Calculated properties

formula  case  method  result
gaseous CF3CHO⁻  doublet, anion of: trifluoroacetaldehyde  ωB97X-D3(BJ)  shortest C-F bond length 1.370 Å; longest C-F bond length 1.402 Å; C-C distance 1.467 Å; C-H bond length 1.101 Å; C-O bond length 1.284 Å
gaseous C3F8  name: octafluoropropane  ωB97X-D3(BJ)  shortest C-F bond length 1.332 Å; longest C-F bond length 1.344 Å; C-C bond length 1.555 Å
gaseous c-C4F6⁻  doublet, anion of: hexafluorocyclobutene  ωB97X-D3(BJ)  shortest C-F bond length 1.379 Å; longest C-F bond length 1.387 Å; shortest C-C bond length 1.418 Å; longest C-C bond length 1.551 Å
gaseous C6F6⁻  doublet, anion of: hexafluorobenzene  ωB97X-D3(BJ)  shortest C-F bond length 1.369 Å; longest C-F bond length 1.390 Å; shortest C-C bond length 1.364 Å; longest C-C bond length 1.404 Å
gaseous CF3NO⁻  doublet, anion of: trifluoronitrosomethane  ωB97X-D3(BJ)  shortest C-F bond length 1.362 Å; longest C-F bond length 1.375 Å; C-N distance 1.399 Å; N-O distance 1.308 Å
gaseous n-C3F7I⁻  doublet, anion of: heptafluoro-1-iodopropane  ωB97X-D3(BJ)  shortest C-F bond length 1.338 Å; longest C-F bond length 1.357 Å; shortest C-C bond length 1.524 Å; longest C-C bond length 1.558 Å; C-I bond length 2.818 Å
gaseous C3F3⁻  singlet, anion of: trifluoropropargyl radical  ωB97X-D3(BJ)  shortest C-F bond length 1.367 Å; longest C-F bond length 1.421 Å; shortest C-C bond length 1.287 Å; longest C-C bond length 1.328 Å
gaseous C5F10O⁻  doublet, anion of: perfluoro(3-methyl-2-butanone)  ωB97X-D3(BJ)  shortest C-F bond length 1.342 Å; longest C-F bond length 1.409 Å; shortest C-C bond length 1.495 Å; longest C-C bond length 1.560 Å; C-O bond length 1.286 Å